DFT results

HSE06 hybrid DFT predicts that monoclinic Tl2Sr3As4 (C2/m) (remark: doubtful: it includes the strain energy of another functional's geometry) has a formation energy of -0.72 eV/atom.
HSE06 hybrid DFT predicts that Rh2CuV (Fm-3m) has a DOS within ~0.2 eV of E_F of 0.221 states/eV per atom and a mean Fermi speed of 3.879 10⁵ m/s.